InGa$_{3}$P$_{4}$ in Amm2 by DFT (r2SCAN) → ρ$_{calc}$ 4.085 g/cc, mean NN distance 2.378 Å, cell parameter a 3.932 Å, unit cell dimension b 9.517 Å, length of lattice vector c 9.732 Å, Ga–neighbour distance averaged over the 4 closest atoms 2.385 Å
K$_{4}$H$_{2}$ClBr in P2/m by r2SCAN+D4 → min. optical phonon freq. at Γ (imag. as negative) 56.94 cm⁻¹, ⟨ε$_{∞}$⟩ 2.466, direction-averaged n(0) 1.570
Mg$_{3}$ZnSi$_{2}$O$_{8}$ in R$\bar{3}$m, with the lattice vectors of Mg$_{3}$ZnGe$_{2}$O$_{8}$ by DFT (PBEsol) → min. optical phonon freq. at Γ (imag. as negative) 108.5 cm⁻¹, ⟨ε$_{∞}$⟩ 3.420, direction-averaged n(0) 1.849, double refraction (n$_{e}$ − n$_{o}$) -0.035
In$_{3}$Ga$_{3}$Sb$_{5}$P in Cm by DFT (PBEsol) → ΔE$_{f}$ -0.08 eV/atom
Tl2CdPbBr6 in R3, on the lattice of Tl2SrPbBr6 by DFT (r2SCAN) → mean NN distance 2.965 Å, avg. NN distance at the Cd site (6 neighbors) 2.852 Å
Fr2GeCl4 in I4/mmm by hybrid DFT (HSE06) → ρ$_{calc}$ 4.355 g/cc, mean NN distance 2.939 Å, cell parameter a 5.349 Å, length of lattice vector c 17.60 Å, avg. NN distance at the Ge site (6 neighbors) 2.674 Å
Cd2Ga2O5 in R3m by DFT (LDA) → computed E$_{g}$ 0.00 eV
Ta$_{3}$Nb$_{5}$Au$_{2}$ in Amm2, 4 GPa by DFT (PBEsol) (remark: without LO-TO splitting) → highest phonon wavenumber at q = 0 (without LO–TO splitting) 230 cm⁻¹
RbMgSb in P4/nmm by PET-MAD-S 1.6 (machine-learned potential) → ΔE$_{f}$ -0.75 eV/atom
TiNb2Rh3 in P4/mmm by DFT (PBEsol) → min. optical phonon freq. at Γ (imag. as negative) 85.82 cm⁻¹
In$_{2}$Al$_{3}$P$_{5}$ in I$\bar{4}$m2, 1 GPa by hybrid DFT (HSE06) → volume change -1.186 %
ZrAuAl in P63/mmc, +1.5% uniaxial strain along [11-20] by DFT (PBEsol) → min. optical phonon freq. at Γ (imag. as negative) -30.55 cm⁻¹
Co$_{2}$AlSi$_{2}$ in P$\bar{3}$m1, (10$\bar{1}$0) in-plane biaxial strain of +0.75% by DFT (PBEsol) (remark: without LO-TO splitting) → highest phonon wavenumber at q = 0 (without LO–TO splitting) 423 cm⁻¹
RbLiI$_{2}$ in Cmcm by BEEF-vdW (remark: doubtful) → orientationally averaged effective hole mass (harmonic average) 1.095 m_0
IrRh in P$\bar{6}$m2 by optB88-vdW (remark: without LO-TO splitting) → highest phonon wavenumber at q = 0 (without LO–TO splitting) 218 cm⁻¹
BaMoN$_{2}$ in P4/nmm, with the lattice vectors of BaSnN$_{2}$ by hybrid DFT (HSE06) → computed E$_{g}$ 0.00 eV
Mg$_{2}$HgZnTe$_{2}$Se$_{2}$ in Pmm2 by DFT (r2SCAN) → electron band mass 0.14 m_0
ZrRh$_{2}$Li in P4/mmm, shear strain of +3.6% between the [110] and [001] directions by DFT (LDA) → near-Fermi-level density of states (DOS, window half-width ≈ 0.2 eV) 0.438 states/eV per atom, mean Fermi velocity ⟨v$_{F}$⟩ 5.180 10⁵ m/s, total energy per atom referenced to zero strain 4.411 meV/atom, τ 2.737 GPa
MgLu2HfO6 in R-3 by PET-OMAD-S (machine-learned potential) → Hill-averaged shear modulus G$_{H}$ 84.30 GPa, Young's modulus E in the Hill approximation 207.1 GPa, single-crystal elastic constant C11 282.9 GPa, single-crystal elastic constant C12 116.2 GPa, single-crystal elastic constant C13 34.82 GPa, single-crystal elastic constant C33 230.2 GPa
Mg2RuGa3 in R-3m by DFT (r2SCAN) → volume 16.4 Å³ per atom
LaAl$_{2}$Si$_{2}$ in P$\bar{3}$m1 by hybrid DFT (HSE06) → near-Fermi-level density of states (DOS, window half-width ≈ 0.2 eV) 0.329 states/eV per atom
CSi3 in P-6m2, +1.5% biaxial strain in the (0001) plane by GFN1-xTB (tight binding) → near-Fermi-level density of states (DOS, window half-width ≈ 0.2 eV) 0.062 states/eV per atom, total energy per atom referenced to zero strain 4.678 meV/atom, average in-plane stress (σ$_{xx}$ + σ$_{yy}$)/2 (tensile > 0) 3.180 GPa
KTlH$_{2}$F$_{4}$ in I422 by B3LYP → computed smallest direct gap 6.918 eV, Hill-averaged shear modulus G$_{H}$ 8.92 GPa, Young's modulus E in the Hill approximation 23.87 GPa, single-crystal elastic constant C11 36.54 GPa, single-crystal elastic constant C12 24.38 GPa, single-crystal elastic constant C13 13.87 GPa
SrIrO$_{6}$I in P312 by DFT (PBEsol) → min. optical phonon freq. at Γ (imag. as negative) 121.1 cm⁻¹